First-principles data

compound & case & method & Wiberg bond order between the central Ti and the leaving O & IAO-derived charge of the titanium center [e] & IAO charge on the leaving O [e] & Wiberg bond order (WBO) of the forming titanium–fluorine bond \\
\hline
first transition state in the aqueous cleavage of the Ti-O bond of Ti(OH)3-OSi(OH)3 (a cluster model of a silicate of Ti) by HF & 3 further explicit waters, etchant at 1 mol/L, a path on which the metal first binds the new group; at this point: Ti-F forms & ωB97M-V/SMD//B3LYP-D4 & 0.77 & 1.41 & -0.94 & 0.15 \\